Simulation summary

[harmonic transition-state theory on r2SCAN+rVV10//rev-vdW-DF2] CH3I(ads) → CH3(ads) + I(ads) on NiAl(110) with mixed Al/Ni termination (remark: the same calculation in rev-vdW-DF2 missed its lab check on barriers): 200 °C forward rate constant, log10(k/s⁻¹) = 11.0, 300 °C forward rate constant, log10(k/s⁻¹) = 11.5, 400 °C forward rate constant, log10(k/s⁻¹) = 11.9, log10 of the reverse rate constant in s⁻¹ at 300 °C, per site at unit coverages = 0.8, reactive sticking coefficient at 300 °C (log10) = 0.0
[optB88-vdW//r2SCAN+rVV10] a-SiO2 with a surface OH coverage of 4.1 per nm², reaction O-H* + HfCp2Me2 → O-Hf(C5H5)2Me* + CH4 (HfCp2Me2 = bis(cyclopentadienyl)dimethylhafnium) at a full inhibitor layer of acetic acid (bound by AcOH + OH* → C2H3O2* + H2O; 3.4 per nm²), supercell area of 1.45 nm² (remark: not checked against measurements; one patch of a glass that a learned potential made; the slab has a lower form): transition-state energy referenced to the reactants at infinite separation = 0.63 eV, surface reaction barrier starting from the adsorbed state = 1.65 eV, TS energy on the inhibited surface relative to that on the uninhibited surface, each at its best site = 1.68 eV
[r2SCAN + T-matrix and Boltzmann transport] rutile GeO2 in P42/mnm, S on O's site, neutral, 1e20 defects/cm³, averaged over directions (remark: this method missed its lab check): phonon thermal conductivity at 300 K with the defect's mass mismatch but unchanged force constants = 52.2 W/m·K, phonon thermal conductivity at 300 K with defect-induced force-constant changes but no mass difference = 41.3 W/m·K
[a collision-limit estimate on ωB97M-V//PBE0-D3(BJ)] gas-phase reaction [Ga(NMe2)3]2 → 2 Ga(NMe2)3 (remark: not checked against measurements): log10 of an upper bound on the high-pressure rate constant in s⁻¹ at 200 °C = 2.4, log10 of an upper bound on the high-pressure rate constant in s⁻¹ at 300 °C = 5.5, log10 of an upper bound on the high-pressure rate constant in s⁻¹ at 400 °C = 7.6
[B2GP-PLYP-D3(BJ)//ωB97X-D3(BJ)] gaseous PMe2(OtBu), name: (tert-butoxy)dimethylphosphine (remark: not checked against measurements): ionization energy without geometry relaxation = 8.20 eV, adiabatic ionization energy = 7.38 eV
[r2SCAN+rVV10] glassy MgSiO3, reaction Si-O + NH3 → Si-NH2 + H-O of one molecule with one Si-O bond, at one 1.65 Å bond picked for a low transition state, with the attacked Si bonded to 4 O, and the leaving O to 1 Si and 2 Mg at angles of 93° and 113° to the bond, with the molecule beside it, before it reacts (remark: a learned potential made the glass; other bonds change too): Si···O separation of the attacked centre and the leaving atom = 1.66 Å, separation between the Si under attack and the incoming molecule's N = 3.40 Å, internuclear distance r from the transferred H to the N of the attacking molecule = 1.02 Å, distance between the leaving O and the transferred H = 3.26 Å
[RPBE//rev-vdW-DF2] Rh(211): cyclo[CCH(O)CH2CH2CCHCHCH]* → cyclo[C(O)CCHCHCHCCH2CH2]* + H* (remark: not checked against measurements): ΔEr (each adsorbed species calculated separately) = -0.26 eV
[r2SCAN+rVV10] ZrO2:Ce (Pca2₁, Ce on 6.25% of cation sites), (001) film with εxx = εyy = -1% in the film plane, one quasirandom Zr30Ce2O64 supercell, monodomain, index 1 for the long axis, index 3 for the polarization direction relative to fluorite (remark: not checked against measurements): elastic tensor component C44 = 87 GPa, elastic tensor component C55 = 90 GPa, elastic tensor component C66 = 129 GPa
[transition-state theory with Eckart tunneling on PW6B95-D3(BJ)//ωB97X-D3(BJ)] abstraction reaction TaI5 + CH3 → TaI4 + CH3I in the gas phase (remark: not checked against measurements; strong spin-orbit coupling is left out): log10 of the high-pressure-limit rate constant (cm³ molecule⁻¹ s⁻¹) at 100 °C = -12.4, log10 of the high-pressure-limit rate constant (cm³ molecule⁻¹ s⁻¹) at 200 °C = -12.4, log10 of the high-pressure-limit rate constant (cm³ molecule⁻¹ s⁻¹) at 300 °C = -12.3, log10 of the high-pressure-limit rate constant (cm³ molecule⁻¹ s⁻¹) at 400 °C = -12.3
[ωB97M-V//r2SCAN+rVV10] β-Ga2O3(010) slab with a fluorinated surface holding 11.6 F per nm², reaction Ga* + 3 F* + 3 Si(CH3)3(OCH3)(g) → Ga vacancy + Ga(OCH3)3(g) + 3 SiF(CH3)3(g) at a top Ga atom (originally bonded to 3 F and 2 O), cell area 1.37 nm² (remark: r2SCAN+rVV10 missed its lab check on which materials etch; the surface is metastable, as it has a lower form): net reaction energy per atom removed = 4.15 eV
[r2SCAN with semicore states] amorphous oxide of In and Zn in the atomic ratio 1:5, Zn atom (bonded to 4 O at 1.93 to 2.06 Å), quenched, defect-free, sample ID 1 (remark: such values missed their lab check; a learned potential made the glass): QCC C_Q for Zn-67 = 7.8 MHz
[PBEsol on HSE06 geometries] rutile (titanium(IV) oxide), F(O), charge 0, spin 1/2, about Cs symmetry, nucleus: Ti with 6 O at 1.88 to 2.01 Å, 2.84 Å from the atom with the most spin: net spin within the atom's Voronoi cell = 0.154 electrons
[r2SCAN+rVV10 with HSE06 band edges] 2H-molybdenum(IV) selenide in #194, F(i), using elemental reference phases for the atomic chemical potentials (remark: a lower state may be missing; not checked against measurements): defect formation energy at mid-gap = -1.30 eV, stable charge state q at midgap EF = -1 e
[r2SCAN+rVV10] Sn atom adsorbed on free-standing graphene containing a divacancy with 4 N-for-C substitutions around its edge, relaxed adsorption geometry: Bader charge on the Sn atom = 1.30 e, Sn magnetic moment (Hirshfeld) = 0.00 μB, M_tot = 0 μB, shortest Sn–N interatomic distance = 2.25 Å
[PBEsol] polar orthorhombic (Pca21) ZrO2 with 12.5% Ce on the cation sites, the dopants clustered on neighbouring sites, σ = 0, Zr28Ce4O64 cell, uniform +P → tetragonal → −P switching (remark: the same calculation in r2SCAN+rVV10 missed its lab check; real films switch at far lower fields): intrinsic Ec from the steepest slope of the path (forward) = 6.3 MV/cm, backward-switching intrinsic Ec, from the steepest gradient of the energy–polarization path = 6.4 MV/cm
[HSE06] Si4O5N2 on Si(001), Si dangling bond (backed by three Si, a centre of the Pb family) with added Cl near the interface, 0.9 Å into the Si from interface 1 (remark: one site in one model; shallow levels aren't counted; a lower structure may be missing): stable defect charge state q from VBM to CBM of Si = 0.00 e
[r2SCAN with HSE06 band edges] cubic zinc monoselenide, W(i) (remark: a lower state may be missing; such peaks were too low in GaN): Eem (radiative h⁺ capture, initial charge +1) = 1.14 eV
[HISS] indium gallium zinc oxide in #10, S(O), ordered-cation cell, O site, neighbours 2 Ga + 2 Zn, d_avg = 2.03 Å, M = 1 μB (q = +1), M = 0 μB (q = 0), metastable at q = 0 (remark: one charge is never the lowest (negative U); such values missed their lab check): Franck–Condon relaxation energy in charge state +1 after a vertical transition from charge state 0 = 0.79 eV, Huang–Rhys factor in charge state +1, starting from the geometry of charge state 0 = 24, ħΩ (charge +1, +1/0 configuration coordinate) = 26 meV, Franck–Condon relaxation energy in charge state 0 after a vertical transition from charge state +1 = 0.93 eV, Huang–Rhys factor in charge state 0, starting from the geometry of charge state +1 = 28, ħΩ (charge 0, +1/0 configuration coordinate) = 28 meV
[transition-state theory on ωB97M-V//r2SCAN+rVV10] amorphous Si3N4 with 4.3 F and 4.3 NH per nm², tricarbonyl(trimethylenemethane)ruthenium adsorbed, 1.16 nm² cell (remark: not checked against measurements; one patch of a glass that a learned potential made; the slab has a lower form): Arrhenius activation energy for molecular desorption (250 °C) = 0.62 eV, base-10 logarithm of the rate constant for desorption of the intact molecule in s⁻¹ at 150 °C = 9.7, base-10 logarithm of the rate constant for desorption of the intact molecule in s⁻¹ at 250 °C = 11.2, base-10 logarithm of the rate constant for desorption of the intact molecule in s⁻¹ at 350 °C = 12.1, base-10 logarithm of the rate constant for desorption of the intact molecule in s⁻¹ at 450 °C = 12.8
[ωB97M-V/C-PCM//B3LYP-D4] aqueous cleavage of the Si-O bond of Si(OCH3)2(CH2OC(O)(CH2CH2CH3))-OCH3 by acid hydrolysis with H3O⁺, 3 additional explicit water molecules, 1 M etchant, associative mechanism (remark: this method missed its lab check; probably too high, as the hydronium must stay beside the bond): Gibbs energy change ΔG for forming the prereaction complex from the separated reactants at 25 °C = 21.6 kJ mol⁻¹, activation free energy ΔG‡ from the isolated reactants to TS1 at 25 °C (H transfer with formation of the Si-O bond) = 59.7 kJ mol⁻¹, relative Gibbs energy of intermediate 1 (adduct, 25 °C, separated reactants = 0) = 57.5 kJ mol⁻¹, free energy of intermediate 2 (an adduct) with respect to the isolated reactants at 25 °C = 56.7 kJ mol⁻¹, Gibbs free energy ΔG at 25 °C of the second transition state, in which the Si–O bond breaks and H is transferred, referenced to infinitely separated reactants = 68.3 kJ mol⁻¹, ΔGPC relative to isolated reactants (T = 25 °C) = 36.5 kJ mol⁻¹
[transition-state theory on r2SCAN+rVV10 (no better than guessing on published processes)] bare Cu(111) versus amorphous Si3N4 with 4.3 NH2 and 4.3 NH per nm², initial uptake of tetrakis(tert-butoxo)hafnium after the inhibitor pyridine (100 Pa; a full layer wherever it stays), precursor pressure at the surface 10 Pa (remark: this method missed its lab check on sticking probabilities; first steps on ideal surfaces, not a film's selectivity; one patch of a glass that a learned potential made; the limits are for a further step that takes 1 s or no time; the slab has a lower form; this approach missed its lab check on selectivity; uptake on Cu(111) is rough): minimum log10 ratio of the uptake rate on Cu(111) to that on Si3N4 at 350 °C = -1.1, log10(uptake rate on Cu(111) / uptake rate on Si3N4) at 350 °C, upper limit = 2.6
[DD-r2SCAN + one-dimensional multiphonon theory with HSE06 coupling] 4H-carborundum in #186, S(Si), at the k site of Si, total magnetic moment 0 μ_B for q = +2 and 1 μ_B for q = +1 (remark: the same atoms are lower as another defect; the carrier changes its orbital on the way; from an extrapolated curve; such values missed their lab check badly, and real capture can be far faster): σn (direct multiphonon, 300 K, q = +2) = 3.1e-14 cm²
[r2SCAN] cubic yttrium sesquioxide, Cu(Y), Wyckoff 8a site, 6-fold coordinated by O, mean neighbour distance 2.28 Å: Q_Bader(Cu), q = +2 = 1.50 e, Q_Bader(Cu), q = +1 = 1.43 e, Q_Bader(Cu), q = 0 = 1.39 e, Q_Bader(Cu), q = -1 = 1.19 e, Q_Bader(Cu), q = -2 = 0.59 e
[r2SCAN+rVV10 on r2SCAN geometries] aluminum interstitial in amorphous ZrO2, midgap Fermi level (remark: not checked against measurements; a learned potential made the glass): equilibrium charge state = 3 e